Calculated properties

| crystal | symmetry | case | method | remark | density of states within about 0.4 eV of the Fermi level [states/eV per atom] |
|---|---|---|---|---|---|
| MoB | I41/amd | (110) surface, 5.5 Å film | DFT-PBEsol | - | 0.548 |
| ZrNbO4 | P-4m2, no. 115 | - | DFT-PBE | doubtful | 0.510 |
| ordered WGe0.25Si1.75 | Amm2, no. 38 | Zn incorporated on the Si sublattice (Zn_Si) (site 1 of 5), 1 in 21 | DFT-PBEsol | - | 0.222 |
| TaWS4 | P-3m1, no. 164 | neutral S antisite on the W site (S_W), 36-atom cell | vdW-DF-cx | doubtful | 0.421 |
| La2AgCuSb4 | P-4m2, no. 115 | neutral Ag antisite on the Sb site (Ag_Sb) (site 2 of 3), 32-atom cell | PBE+D3 | - | 0.263 |
| Ti3MoCN3 | Amm2 | Bi substituting for Mo, 1 in 4 | DFT-PBEsol | - | 0.344 |
| NaAgSc2Te3Se | P4/mmm, no. 123 | - | DFT-PBE | - | 0.302 |
| HfTaNb4N6 | Pm, no. 6 | C incorporated on the N sublattice (C_N) (next to 1 Hf, 3 Nb and 2 Ta), 1 in 12 | DFT-PBE | - | 0.304 |